{"compound": "the reaction Ru(cymene)(chd)* → Ru(cyclo[C(CH(CH3)2)CHCHC(CH2)CHCH])(chd)* + H* on Ru(0001) precovered with 5.7 CO per nm²", "system": "1.59 nm² cell, chd: 1,3-cyclohexadiene, cymene: p-cymene", "method": "r2SCAN+rVV10//rev-vdW-DF2", "remark": "the same calculation in rev-vdW-DF2 missed its lab check on clean surfaces' barriers; any barrier to entering the layer is left out", "E_TS − E(gas-phase reactant) [eV]": -1.95}
{"compound": "α-Al2O3", "space_group": "R-3c", "system": "interstitial Ni, net spin 1 μB at charge +1 and 0 μB at charge 0", "method": "r2SCAN meta-GGA", "remark": "one vibration describes it poorly; such values missed their lab check", "Huang–Rhys factor in charge state +1, starting from the geometry of charge state 0": 75, "effective vibrational quantum ħΩ at charge +1 along the generalized coordinate Q between charge states +1 and 0 [meV]": 25, "Huang–Rhys factor in charge state 0, starting from the geometry of charge state +1": 61, "effective vibrational quantum ħΩ at charge 0 along the generalized coordinate Q between charge states +1 and 0 [meV]": 30, "free-to-bound emission linewidth at 0 K (hole capture in charge state 0) [eV]": 0.57}
{"compound": "gas-phase ligand exchange Ru(Me-amd)2(CO)2 + SiH2I2 → Ru(Me-amd)I(CO)2 + SiH2IN(C(CH3)(NCH3))(CH3)", "system": "Me-amd: N,N'-dimethylacetamidinate", "method": "ωB97M-V//ωB97X-D3(BJ) (ωB97X-V for some structures)", "remark": "not checked against measurements", "heat of reaction ΔH at 298 K [kJ/mol]": -9.8, "ΔG of reaction at 100 °C and 1 bar [kJ/mol]": -17.1, "ΔG of reaction at 200 °C and 1 bar [kJ/mol]": -19.7, "ΔG of reaction at 300 °C and 1 bar [kJ/mol]": -22.5, "ΔG of reaction at 400 °C and 1 bar [kJ/mol]": -25.4}
{"compound": "bare Al(111)", "system": "ordered monolayer of the alkyne C6H10 (R-C≡CH → RCC* + ½ H2, R = butyl), 4.84 molecules per nm², 1 per cell", "method": "r2SCAN+rVV10 on rev-vdW-DF2 geometries", "remark": "not checked against measurements; a thicker slab binds a little more weakly", "energy change per molecule on reaction of the gas with the uncoated surface (negative if energy is released) [eV]": -0.69}
{"compound": "a Ga dangling bond (backed by three N) near the interface of SiO2 on the polar faces of Al0.25Ga0.75N", "system": "0.6 Å into the Al0.25Ga0.75N from interface 1, the metal face, (0001), of Al0.25Ga0.75N against SiO2, total charge 0, reaction: among the atoms of Ga• + NH3, a step that breaks N-H and forms Ga-H", "method": "HSE06 hybrid DFT", "remark": "one path at one site in one model; not checked against measurements", "energy of the initial state with respect to the neutral dangling bond plus free NH3 [eV]": -1.01, "final-state energy on the reaction path, measured from the unreacted neutral dangling bond and isolated NH3 [eV]": 0.43}
{"compound": "pristine (10-10) face of AlN", "system": "ordered monolayer of the thiol C10H5F17S (R-SH → RS* + H*, R = 1H,1H,2H,2H-perfluorodecyl, H* on a surface anion)", "method": "r2SCAN+rVV10 on rev-vdW-DF2 geometries", "remark": "not checked against measurements; a small difference, which magnifies errors; at one density or more, a packing with broken molecules is lower, so the layer may not last", "reaction energy per additional molecule as coverage goes from 2.16 to 2.59 nm⁻² (negative if favourable) [eV]": -2.8, "reaction energy per additional molecule as coverage goes from 2.59 to 3.24 nm⁻² (negative if favourable) [eV]": -4.5}
{"compound": "amorphous In-Ga-Zn oxide (In:Ga:Zn = 2:3:1)", "system": "O atom (bonded to 3 In and 1 Zn; 3.18 Å from the defect) at interstitial H (charge +1; as a hydroxyl; nearest metals Ga at 2.5 Å, Zn at 2.6 Å, Zn at 2.8 Å, In at 2.9 Å and In at 2.9 Å)", "method": "LAK on r2SCAN geometries", "remark": "such values missed their lab check; a learned potential made the glass", "¹⁷O quadrupolar coupling constant C_Q [MHz]": 1.07}
{"compound": "AlAs", "space_group": "F-43m", "system": "As primary knock-on atom (PKA), 4 Al nearest neighbours, 144-atom supercell at 0 K, initial velocity ~3° from [111] and 68° from the vector to one of those neighbours, aimed to miss the Al atom 4.2 Å ahead by 2.1 Å", "method": "r2SCAN molecular dynamics", "remark": "not checked against measurements; the damage lies in a narrow window, as a stronger kick left none; from the kinematics of one head-on collision with a free atom", "minimum incident H ion energy to transfer the threshold displacement energy (any surviving defect) [eV]": 261, "minimum incident He ion energy to transfer the threshold displacement energy (any surviving defect) [eV]": 71.1, "minimum incident B ion energy to transfer the threshold displacement energy (any surviving defect) [eV]": 31.1, "minimum incident F ion energy to transfer the threshold displacement energy (any surviving defect) [eV]": 21.2, "minimum incident Ar ion energy to transfer the threshold displacement energy (any surviving defect) [eV]": 15.1, "minimum incident As ion energy to transfer the threshold displacement energy (any surviving defect) [eV]": 13.7}
{"compound": "a-GaZnO (Ga:Zn = 1:1)", "system": "O atom (bonded to 2 Ga and 1 Zn; 3.16 Å from the defect) at an O vacancy (charge +2; the missing O was bonded to 2 Ga and 1 Zn; nearest metals Zn at 2.5 Å, Ga at 2.9 Å, Ga at 2.9 Å, Zn at 2.9 Å and Ga at 3.1 Å)", "method": "r2SCAN meta-GGA", "remark": "not checked against measurements; a learned potential made the glass; includes a lasting rearrangement of the glass; without the cell's charged background, about 0.2 eV higher per unit of positive charge; with the core hole its sign may differ", "initial-state O 1s core-level shift (CLS) from the mean O binding energy in the defect-free film [eV]": 0.34, "O 1s BE shift (initial state only, same atom, defective minus pristine) [eV]": 0.18}
{"compound": "O-containing (011) twin boundary of NiSi (structure type MnP, O in interstitial positions)", "system": "solute coverage of 1.51 nm⁻²", "method": "DFT (PBEsol)", "remark": "not checked against measurements", "energy of segregation from the same kind of site in bulk NiSi to the most stable site (negative if bound) [eV]": -0.46}
{"compound": "Ni(dmap)2 adsorbed on Al/Ni-terminated NiAl(110) precovered with 12.2 Al per nm²", "system": "1.64 nm² cell, dmap: 1-dimethylamino-2-propoxide", "method": "rev-vdW-DF2", "intra-adsorbate C–O bond length [Å]": 1.43, "d_max(Ni-N) within the adsorbate [Å]": 2.16}
{"compound": "rutile GeO2", "space_group": "P42/mnm", "system": "Al on Ge's site next to N on O's site, charge +1, spin 1/2, about C1 symmetry, nucleus: Ge with 6 O at 1.82 to 2.03 Å, 2.78 Å from the atom with the most spin", "method": "HSE06 hybrid DFT", "remark": "this charge is never the stable one; the isotropic part lacks core polarization", "⁷³Ge principal hyperfine coupling constant of smallest magnitude [MHz]": -6.38, "⁷³Ge A-tensor principal component (second largest in magnitude) [MHz]": -6.53, "principal ⁷³Ge HFCC of greatest magnitude [MHz]": -9.07}